Calculated properties

crystal; case; method; remark; result
reaction of RhF₆ with CH₃SH to form Rh(CH₃S)F₅ and HF in the gas phase; -; r²SCAN-D4//ωB97X-D3(BJ); "the same calculation in ωB97M-V missed its lab check on activation energies; DFT didn't confirm the whole path"; transition-state enthalpy (298 K, quartet, step 2 of 2) relative to infinitely separated reactants -108.9 kJ/mol
the gas-phase ligand exchange WOF4 + In(CH3)3 → WO(CH3)F3 + In(CH3)2F; -; PW6B95-D3(BJ)//ωB97X-D3(BJ); not checked against measurements; relative enthalpy ΔH of the singlet TS in step 1 of 2 at 298 K (separated reactants as zero) -31.0 kJ/mol
gas-phase silylation Rh(hfac)(CO)2 + SiH2Cl2 → Rh(SiHCl2)(CO)2 + Hhfac; Hhfac: hexafluoroacetylacetone (enol), hfac: hexafluoroacetylacetonate; PW6B95-D3(BJ)//ωB97X-D3(BJ); not checked against measurements; relative enthalpy ΔH of the singlet TS in step 1 of 2 at 298 K (separated reactants as zero) 51.2 kJ/mol
bimolecular gas-phase abstraction step SiCl₃ + HfF₄ → SiCl₃F + HfF₃; -; CCSD(T)//ωB97X-D3(BJ); "the same calculation in ωB97M-V missed its lab check on activation energies; part of the path wasn't followed, so the barrier may be higher; strong spin-orbit coupling is left out; its basis overbinds saddles with such heavy atoms, so the barrier is probably too low"; transition-state enthalpy at 298 K (relative to the separated reactants, doublet path) 18.9 kJ/mol
gas-phase oxidative addition of H₂S to Rh(CH₂CHCH₂)(CO) to form RhH(CH₂CHCH₂)(SH)(CO); -; r²SCAN-D4//ωB97X-D3(BJ); "the same calculation in ωB97M-V missed its lab check on activation energies; part of the path wasn't followed, so the barrier may be higher"; singlet TS enthalpy at 298 K with respect to the isolated reactants -111.8 kJ/mol
vapor-phase silylation Ir(acac)(1,5-cod) + SiHCl₃ → Ir(SiCl₃)(1,5-cod) + Hacac; Hacac: acetylacetone (enol), acac: acetylacetonate, cod: 1,5-cyclooctadiene; PBE0-D3(BJ)//ωB97X-D3(BJ); not checked against measurements; relative enthalpy ΔH of the singlet TS in step 1 of 2 at 298 K (separated reactants as zero) 12.8 kJ/mol